Calculations on RbAgAlF6 (space group C2) with SevenNet-l3i5 (machine-learned potential) (remark: doubtful) yield a formation energy of -2.66 eV per atom.
With AM05, we obtain for CaHf₂Pt₃ (space group P4/mmm, tetragonal) a formation energy of -0.95 eV per atom.
Calculations on Al₃BP₃Sb (space group P3m1, trigonal) with RPA@r2SCAN yield a formation energy of -0.26 eV per atom.
With optB88-vdW, we obtain for MgHg₃S₂Te₂ (space group Pm, monoclinic) (remark: doubtful: it includes the strain energy of another functional's geometry) a formation energy of -0.35 eV per atom.
With DFT-PBEsol, we obtain for Si₄C₃Ge (space group I4̄2m, tetragonal) a formation energy of 0.10 eV per atom.
Calculations on CsNa₂Au₃Bi₂ (space group R3̄m, rhombohedral) with AM05 yield a formation energy of -0.28 eV per atom.
With PET-OMAD-S (machine-learned potential), we obtain for BaLaN₄ (space group C2, monoclinic) a formation energy of -0.68 eV per atom.
With PET-OMat-S (machine-learned potential), we obtain for Hg₃S₂Te (space group I4̄m2, tetragonal) a formation energy of -0.12 eV per atom.
With DFT-r2SCAN, we obtain for SrCuYS₃ (space group Cmcm, orthorhombic) a formation energy of -1.98 eV per atom.
Calculations on LuGa₄AlP₆ (space group P3m1, trigonal) with DFT-r2SCAN yield a formation energy of -0.63 eV per atom.
With DFT-HSE06, we obtain for YLuV₂O₈ (space group I4̄m2, tetragonal) a formation energy of -3.14 eV per atom.
Calculations on Sc₂GeMoO₈ (space group I4̄, tetragonal) with DFT-r2SCAN yield a formation energy of -2.79 eV per atom.
Calculations on Y₃ScC₂Se₂ (space group P3m1, trigonal) with PET-OMat-S (machine-learned potential) yield a formation energy of -1.19 eV per atom.
With RPA@r2SCAN, we obtain for KSrAs (space group F4̄3m, cubic) a formation energy of -0.88 eV per atom.
With DFT-PBEsol, we obtain for NbCoIrSi₂ (space group I4̄m2, tetragonal) a formation energy of -0.59 eV per atom.
Calculations on LaPdGa3 (space group I4mm) with MACE-MPA-0 (machine-learned potential) yield a formation energy of -0.77 eV per atom.